DFT results

| Compound | Space group | Case | Theory | Remark | Result |
|---|---|---|---|---|---|
| In-Ga-Zn oxide (amorphous, 2:1:3 metal atomic ratio) | - | In atom (bonded to 6 O; 3.04 Å from the defect) at interstitial H (charge -1; as a hydroxyl; nearest metals Ga at 2.3 Å, In at 2.7 Å, Zn at 2.7 Å, In at 2.9 Å and In at 3.0 Å) | DFT-r2SCAN | such values missed their lab check, which had only other elements; a learned potential made the glass; the structure isn't a minimum in HSE06; it may ionize in a larger cell; metals trap two of the electrons, and in HSE06 such forms are almost never as stable as charge +1 | ¹¹⁵In quadrupolar coupling constant C_Q -152 MHz; quadrupolar asymmetry parameter η_Q 0.76 |
| H_i near a-SiO2 on β-Ga2O3(010) | - | 3.4 Å into the amorphous SiO2 from interface 1, bonded to 1 O at charge +1, bonded to 1 Si at charge -1 | DFT-HSE06 | one site in one model; one charge is only metastable; its depth differs with its charge; this method missed its lab check; includes rebonding | ΔQ = (Σ m_i ΔR_i²)^½ between charge states +1 and 0 4.4 amu^½ Å |
| lone Cr adatom at a square-microfaceted A step on Au(111) | - | - | DFT-PBEsol | - | energy change for attachment to the step from the lower terrace, relative to the terrace site -0.861 eV |
| rock-salt MgO | - | Ga at the Mg position neighboring the H interstitial, charge -1, spin 1/2, about C3v symmetry, nucleus: H with 1 Ga at 1.61 Å and 3 Mg at 1.84 Å, part of the defect, 1.61 Å from the atom with the most spin | DFT-HSE06 | this charge is never the stable one | isotropic hyperfine constant a of the ¹H nucleus 196 MHz; ¹H anisotropic hyperfine constant b (A∥ = a + 2b) 1.45 MHz; spin-up minus spin-down electron count in the atom's Voronoi cell 0.097 electrons; spin-up minus spin-down s occupation in the atom's PAW sphere 0.049 electrons; p-orbital spin population in the atom's PAW sphere 0.001 electrons |
| (CH3)3CNH2 adsorbed on Ru(0001) precovered with 5.9 Cl per nm² | - | 1.02 nm² cell | rev-vdW-DF2 | - | total net Bader charge summed over the adsorbate atoms 0.16 e; adsorption-induced work function change -0.73 eV; maximum harmonic vibrational wavenumber of the adsorbate 3336 cm-1 |
| 5L WSe2 (AbA/CaC/AbA/BcB/CbC) | - | sites lettered from the bottom, anions in capitals | optB86b-vdW | not checked against measurements; sensitive to the choice of valence shells | interlayer adhesion energy per interface 24.98 meV/Å^2 |
| BiSbTe3 | P2/m | Ir at the Bi position, an ordered alloy | DFT-HSE06 | this method missed its lab check | sole stable charge state 0.00 e |
| α-Al2O3 | R-3c | Si on Al's site next to Zn on Al's site, charge -1, spin 1/2, about C1 symmetry, nucleus: Si with 3 O at 1.68 to 1.74 Å, part of the defect and with the most spin | DD-PBE0 on HSE06 geometries | this charge is never the stable one; the isotropic part lacks core polarization | isotropic part of the ²⁹Si hyperfine tensor -2546 MHz; axial spin-dipolar term b of the ²⁹Si A-tensor (A∥ = a_iso + 2b) -48.9 MHz |